First-principles data

amorphous In-Ga-O with In:Ga = 2:1, O atom (bonded to 1 In and 2 Ga; 2.80 Å from the defect) at an O vacancy (charge +2; the missing O was bonded to 3 In and 1 Ga; nearest metals In at 2.3 Å, Ga at 2.4 Å, In at 2.5 Å, In at 3.2 Å and Ga at 3.5 Å)
functional: HSE06 on r2SCAN geometries
remark: such values missed their lab check; a learned potential made the glass
C_Q (e²qQ/h) of ¹⁷O: 4.77 MHz

amorphous 1:3:6 indium-gallium-zinc oxide, O atom (bonded to 1 Ga and 2 Zn at 1.82 to 1.93 Å), defect-free, quenched sample 6
functional: r2SCAN
remark: such values missed their lab check; a learned potential made the glass
C_Q (e²qQ/h) of ¹⁷O: 4.88 MHz
quadrupolar asymmetry: 0.24

amorphous 2:1:3 indium-gallium-zinc oxide, O atom (bonded to 2 In and 2 Zn; 3.07 Å from the defect) at interstitial H (charge -1; as a hydroxyl; nearest metals In at 2.5 Å, In at 2.5 Å, Zn at 2.9 Å, In at 2.9 Å and Zn at 3.0 Å)
functional: r2SCAN
remark: such values missed their lab check; a learned potential made the glass; metals trap two of the electrons, and in HSE06 such forms are almost never as stable as charge +1; includes a lasting rearrangement of the glass
C_Q (e²qQ/h) of ¹⁷O: -2.55 MHz
quadrupolar asymmetry: 0.16

amorphous In-Ga-O with In:Ga = 1:1, O atom (bonded to 1 In and 2 Ga at 1.82 to 2.08 Å), defect-free, quenched sample 8
functional: HSE06 on r2SCAN geometries
remark: such values missed their lab check; a learned potential made the glass
C_Q (e²qQ/h) of ¹⁷O: 5.25 MHz